Computed values

monoclinic ordered Mg₀.₂₅Cd₀.₅Hg₀.₂₅Se₀.₂₅Te₀.₇₅ (space group Cm) by HSE06 (remark: doubtful: it includes the strain energy of another functional's geometry) → formation energy referenced to the Cm phases of MgCd₃SeTe₃ and MgHg₃SeTe₃ -1.730 meV atom⁻¹